Computed values

Compound, System, Theory, Remark, Initial-state Zn 1s binding-energy shift (relative to its element's mean in the defect-free film) [eV], Initial-state Zn 1s binding-energy shift (relative to the same atom without the defect) [eV]
low-density a-InGaZnO4 (ρ = 5.53 g/cm³), "Zn atom (bonded to 4 O and 1 H; to 5 O without the defect; 1.70 Å from the defect) at interstitial H (charge -1; as H on metal; nearest metals Zn at 1.6 Å, Zn at 1.7 Å, In at 3.2 Å, In at 3.4 Å and Zn at 3.4 Å)", r2SCAN, "not checked against measurements; a learned potential made the glass; usually not the lowest form at this charge; without the cell's charged background, about 0.2 eV higher per unit of positive charge; with the core hole its sign may differ", 0.26, 0.49